Computed values

Task: estimate the SCAN result for antiperovskite Sc3InC (Pm-3m).
Answer: density of states within about 0.4 eV of the Fermi energy 0.227 states/eV per atom

Q: What does r2SCAN give for tetragonal Rh6IrPt (#123) (1:1 superlattice)?
A: The density of states within about 0.4 eV of the Fermi energy is 1.325 states/eV per atom.

Task: estimate the HSE06 result for BaCa2Zn2In2 (R-3m).
Answer: density of states within about 0.4 eV of the Fermi energy 0.340 states/eV per atom

Task: estimate the BLYP result for orthorhombic Hf4In (#71).
Answer: density of states within about 0.4 eV of the Fermi energy 1.070 states/eV per atom

Q: What does LDA give for orthorhombic ordered ZrSi0.5Ge0.5 (#26) (1:1 superlattice)?
A: The density of states within about 0.4 eV of the Fermi energy is 0.317 states/eV per atom.

Q: What does HSE06 give for tetragonal Mg2LiY (#123) (4:4 superlattice)?
A: The density of states within about 0.4 eV of the Fermi energy is 0.578 states/eV per atom.

Task: estimate the LAK result for orthorhombic CaCu2O3 (#59).
Answer: density of states within about 0.4 eV of the Fermi energy 0.279 states/eV per atom

Q: What does TASK give for Ca6Mg2CN (P4/mmm) (2 + 2 superlattice)?
A: The density of states within about 0.4 eV of the Fermi energy is 0.691 states/eV per atom.